First-principles data

DFT (r2SCAN) predicts that TlNO₂ (space group P3₁21) (biaxial ε_∥ = +1.2%, (0001) plane) has an energy relative to the unstrained cell of 0.266 meV/atom and a mean in-plane stress, positive in tension of 0.513 GPa.
DFT (PBEsol) gives Cd₅MgS₅Te (space group P3m1) a volume of 25.8 Å³ per atom.